r²SCAN+rVV10 run on α-cristobalite SiO₂(101) surface with 4.9 single silanol groups per nm², band of the antisymmetric deformation of CH3 bonded to O (6 modes per cell) at the reacting site after the step Hf-O-H* + Ti(OMe)4 → Hf-O-Ti(OMe)3* + MeOH (earlier: HfCl4 binds at O-H and loses Cl as HCl, then H2O replaces the grafted group's Cl with OH, releasing HCl (three times)), cell area 1.6 nm² (remark: not checked against measurements; the product may have lower forms) finished: infrared intensity (per cell, field normal to the surface) = 9.5 km/mol